[MACE-MPA-0 (machine-learned potential)] HfSn3Se8 (R-3m): Hill shear modulus = 16.33 GPa, Hill Young's modulus EH = 41.10 GPa, stiffness matrix element C11 = 54.11 GPa, stiffness matrix element C12 = 18.47 GPa, stiffness matrix element C13 = 13.68 GPa, stiffness matrix element C33 = 55.85 GPa
[MACE-MPA-0 (machine-learned potential)] Ni2SnBi (P-3m1), 2 + 2 superlattice: Hill shear modulus = 42.88 GPa, Hill Young's modulus EH = 111.2 GPa, Poisson's ratio (Hill) = 0.296, longitudinal sound speed in the polycrystalline material = 3.876 km/s, transverse sound velocity vt of the polycrystalline aggregate = 2.086 km/s, Debye temperature from elastic constants = 261.0 K
[PET-OMat-S (machine-learned potential)] Sc2In2AlGaN6 (Cm), superlattice period 1 + 1: Hill shear modulus = 62.75 GPa, Hill Young's modulus EH = 164.1 GPa, highest zone-center phonon frequency of the computed cell = 658.4 cm^-1
[PET-OMAD-S (machine-learned potential)] Ag3Au3InSn (P3m1), superlattice period 2 + 2: Hill shear modulus = 19.02 GPa, Hill Young's modulus EH = 53.80 GPa, Poisson's ratio (Hill) = 0.415, longitudinal sound speed in the polycrystalline material = 3.143 km/s, transverse sound velocity vt of the polycrystalline aggregate = 1.200 km/s, Debye temperature from elastic constants = 154.5 K
[PET-OMat-S (machine-learned potential)] CoNiGe4 (P4/mmm): Hill shear modulus = 34.53 GPa, Hill Young's modulus EH = 94.87 GPa, stiffness matrix element C11 = 168.4 GPa, stiffness matrix element C12 = 109.3 GPa, stiffness matrix element C13 = 98.88 GPa, stiffness matrix element C33 = 177.3 GPa
[DFT (PBEsol)] Rb2NaAuO (P4/mmm): Hill shear modulus = 12.68 GPa, Hill Young's modulus EH = 31.82 GPa, stiffness matrix element C11 = 43.99 GPa, stiffness matrix element C12 = 6.31 GPa, stiffness matrix element C13 = 10.43 GPa, stiffness matrix element C33 = 54.12 GPa
[MACE-MPA-0 (machine-learned potential)] ZnHgHf2O6 (R32), superlattice period 1 + 1: Hill shear modulus = 75.57 GPa, Hill Young's modulus EH = 198.0 GPa, highest zone-center phonon frequency of the computed cell = 725.5 cm^-1, Poisson's ratio (Hill) = 0.310, longitudinal sound speed in the polycrystalline material = 5.405 km/s, transverse sound velocity vt of the polycrystalline aggregate = 2.836 km/s
[PET-OMat-S (machine-learned potential)] Ti2PI (P-6m2): Hill shear modulus = 59.83 GPa, Hill Young's modulus EH = 145.7 GPa, stiffness matrix element C11 = 156.7 GPa, stiffness matrix element C12 = 54.54 GPa, stiffness matrix element C13 = 45.71 GPa, stiffness matrix element C33 = 169.5 GPa
[GFN1-xTB (tight binding)] CuAu-ordered GaAs0.5P0.5, superlattice period 1 + 1: Hill shear modulus = 33.24 GPa, Hill Young's modulus EH = 84.76 GPa, Poisson's ratio (Hill) = 0.275, Vickers hardness (empirical model) = 5.019 GPa, longitudinal sound speed in the polycrystalline material = 4.935 km/s, transverse sound velocity vt of the polycrystalline aggregate = 2.749 km/s
[MACE-MPA-0 (machine-learned potential)] PtNiGeSi (Pm): Hill shear modulus = 61.41 GPa, Hill Young's modulus EH = 162.4 GPa
[MACE-MPA-0 (machine-learned potential)] AlGaB4N6 (Pm), superlattice period 1 + 1: Hill shear modulus = 149.3 GPa, Hill Young's modulus EH = 380.1 GPa, Poisson's ratio (Hill) = 0.273, Vickers hardness (empirical model) = 22.55 GPa, longitudinal sound speed in the polycrystalline material = 10.81 km/s, transverse sound velocity vt of the polycrystalline aggregate = 6.040 km/s
[DFT (PBEsol)] Al2LaSbO6 (P4/mmm), 1 + 1 superlattice: Hill shear modulus = 127.4 GPa, Hill Young's modulus EH = 316.6 GPa, Poisson's ratio (Hill) = 0.243, longitudinal sound speed in the polycrystalline material = 7.606 km/s, transverse sound velocity vt of the polycrystalline aggregate = 4.434 km/s, Debye temperature from elastic constants = 668.2 K